Computed values

amorphous InGaZnO4 of low density (5.53 g/cm³), In atom (neighbours O at 2.03, 2.15, 2.15 and 2.31 Å; H at 1.81 Å; nearest metal Zn at 3.16 Å; 1.81 Å from the defect) at an O vacancy holding two H (charge 0; as two H on metals; the missing O was bonded to 2 In and 2 Zn; nearest metals In at 2.0 Å, Zn at 2.2 Å, In at 2.3 Å, Zn at 2.5 Å and Zn at 3.5 Å)
functional: r²SCAN
remark: not checked against measurements; a learned potential made the glass; with the core hole its sign may differ
initial-state ΔBE(In 1s) vs. the In mean in the defect-free film: 0.36 eV
initial-state contribution to the In 1s binding energy shift, referenced to the same atom with no defect present: 0.35 eV